According to LDA, Al2PAs (P3m1) (under uniaxial strain of +3% in the [0001] direction, other dimensions fixed) has a calculated E_g^dir of 1.984 eV.